Computed values

Q: What does DFT (r2SCAN) give for monoclinic EuCm3(PO4)4 (space group Cm)?
A: The computed band gap is 0.32 eV.

Q: What does hybrid DFT (HSE06) give for triclinic C20H28Br2N8 (space group P-1)?
A: The computed band gap is 3.78 eV.

Task: estimate the DFT (r2SCAN) result for tetragonal TaV2Co5 (space group I4/mmm).
Answer: computed band gap 0.00 eV

Task: estimate the hybrid DFT (HSE06) result for La5SbSe4 (space group Immm).
Answer: computed band gap 0.00 eV

Q: What does DFT (r2SCAN) give for monoclinic NaTmP2O7 (space group C2) (remark: 4f levels left out)?
A: The computed band gap is 6.20 eV.

Task: estimate the r2SCAN+rVV10 result for orthorhombic Ba2SrPd (space group Immm).
Answer: computed band gap 0.00 eV

Q: What does DFT (r2SCAN) give for orthorhombic Mg5Ag6In (space group Immm)?
A: The computed band gap is 0.00 eV.

Q: What does hybrid DFT (HSE06) give for hexagonal SrHgRuO5 (space group P63/m)?
A: The computed band gap is 2.43 eV.

Task: estimate the hybrid DFT (HSE06) result for trigonal Cs3Cm(PO4)2 (space group P-3m1).
Answer: computed band gap 6.12 eV

Task: estimate the hybrid DFT (HSE06) result for cubic Ba2TmReO6 (space group Fm-3m) (remark: 4f levels left out).
Answer: computed band gap 0.38 eV

Q: What does DFT (r2SCAN) give for NaHI2O6 (space group C2/c)?
A: The computed band gap is 3.71 eV.

Q: What does hybrid DFT (HSE06) give for monoclinic Tl2TiI4Br2 (space group C2/m)?
A: The computed band gap is 1.73 eV.

Task: estimate the hybrid DFT (HSE06) result for orthorhombic indium sulphide (space group Cmc21).
Answer: computed band gap 2.22 eV
In the lab, In2S3 (I41/amd) shows a band gap of 2.1 eV.

Task: estimate the hybrid DFT (HSE06) result for cubic NaBaYWO6 (space group F-43m).
Answer: computed band gap 3.93 eV

Task: estimate the hybrid DFT (HSE06) result for K3Ir(CN)6 (space group Pbcn).
Answer: computed band gap 6.97 eV

Q: What does hybrid DFT (HSE06) give for Zr3NbSe8 (space group R-3m)?
A: The computed band gap is 0.00 eV.

Q: What does hybrid DFT (HSE06) give for triclinic C14H10N8S2 (space group P-1)?
A: The computed band gap is 3.88 eV.

Q: What does GW (G₀W₀@r2SCAN) give for antifluorite dimagnesium carbide?
A: The computed band gap is 1.64 eV.

Q: What does hybrid DFT (HSE06) give for monoclinic iron tetrapolyvanadate (space group P21/c)?
A: The computed band gap is 3.56 eV.

Task: estimate the hybrid DFT (HSE06) result for rhombohedral CePa3O8 (space group R-3m).
Answer: computed band gap 0.00 eV

Q: What does hybrid DFT (HSE06) give for Na3Ag2IrO6 (space group C2/m)?
A: The computed band gap is 0.17 eV.

Q: What does hybrid DFT (HSE06) give for rhombohedral SrAg2HgBr6 (space group R3)?
A: The computed band gap is 2.13 eV.

Task: estimate the hybrid DFT (HSE06) result for tetragonal Pd2US4 (space group I41/a).
Answer: computed band gap 1.57 eV

Q: What does hybrid DFT (HSE06) give for orthorhombic KHfON (space group Pca21)?
A: The computed band gap is 4.30 eV.